compound & method & Si-Br distance in the transition state (breaking bond) [Å] & magnitude of the transition state's imaginary frequency (rigid slab) [cm-1] & net Bader charge on the adsorbate in the transition state [e] & zero-point correction to the forward barrier [eV] \\
\hline
SiBrCl$_2$* dissociation to SiCl$_2$* and Br* on Mo/Si-terminated t-MoSi$_2$(110) & rev-vdW-DF2 & 3.04 & 40 & -0.57 & 0.00 \\